Calculated properties

| compound | space group | system | theory | remark | result |
|---|---|---|---|---|---|
| TlIBr6 | R-3m | - | mBEEF | doubtful | directionally averaged hole effective mass (harmonic mean) 1.965 m0 |
| Sr3Mg2Ag2Bi4 intermetallic | P-3m1 | +1.2% biaxial strain in the (0001) plane | r2SCAN | - | E_strain 2.809 meV per atom; mean biaxial stress (tension positive) 1.212 GPa |